Calculations on rhombohedral Li<sub>4</sub>Y<sub>3</sub>PuTe<sub>8</sub> (R-3m, no. 166) with r2SCAN+rVV10 yield a magnitude of the Pu spin magnetic moment with spin-orbit coupling of 4.77 Bohr magnetons and a total spin moment (SOC included) of 4.87 μB per formula unit.

Calculations on Ti3SiN2 (P63/mmc) with r2SCAN yield a reflectance at 450 nm of 53 %, a reflectance at 550 nm of 61 %, a reflectance at 633 nm of 68 % and a reflectance at 650 nm of 69 %.

With r2SCAN, we obtain for YNi4Au (F-43m) a closest Ni–Ni contact distance of 2.43 angstrom, a minimum nickel–gold bond distance d<sub>min</sub> of 2.87 angstrom and a minimum yttrium–nickel bond distance d<sub>min</sub> of 2.87 angstrom.

With r2SCAN, we obtain for A15 Nb<sub>3</sub>Pb a real part of the dielectric function at 633 nm of -0.05 and an Im(ε) at 633 nm of 27.

Calculations on Zr5Sn3C (P63/mcm) with r2SCAN yield a density of states at the Fermi level of 0.64 per eV per atom.

Calculations on LaIr2O6 (P-31m) with r2SCAN yield a La-site V<sub>zz</sub> of -6.88 ×10²¹ V/m², a quadrupole asymmetry parameter for lanthanum of 0.00, an abs(C<sub>Q</sub>) for La of 34.3 MHz, a La NQR frequency ν<sub>NQR</sub> (highest line) of 7.34 MHz, an O-site V<sub>zz</sub> of -6.31 ×10²¹ V/m² and a quadrupole asymmetry parameter for oxygen of 0.88.

With r2SCAN+rVV10, we obtain for monoclinic ZrSe<sub>3</sub> (P2<sub>1</sub>/m, no. 11) a 11 component of the elastic stiffness tensor in Voigt notation of 99.3 GPa, a 12 component of the elastic stiffness tensor in Voigt notation of 18.7 GPa, a 13 component of the elastic stiffness tensor in Voigt notation of 9.7 GPa, a 22 component of the elastic stiffness tensor in Voigt notation of 133 GPa, a 23 component of the elastic stiffness tensor in Voigt notation of 16.7 GPa and a 33 component of the elastic stiffness tensor in Voigt notation of 49.4 GPa.

With r2SCAN, we obtain for rhombohedral Ti<sub>5</sub>N<sub>3</sub>H<sub>2</sub> (R-3m, no. 166) a calculated band gap of 0.00 eV.